Simulation summary

interstitial C atom close to the interface between SiO2 and 4H-SiC(1-100), a-SiO2, distance to interface 1 = 5.7 Å, q = +2: bonds to 1 O + 1 Si, q = -2: bonds to 1 O + 2 Si
functional: TASK
remark: one site in one model; a metastable level in HSE06; includes a wider rearrangement of the stack; the same calculation in HSE06 missed its lab check
Fermi level above the 4H-SiC VBM at which charge states +2 and +1 have equal formation energy: 0.17 eV
Fermi level above the 4H-SiC VBM at which charge states +1 and 0 have equal formation energy: 0.38 eV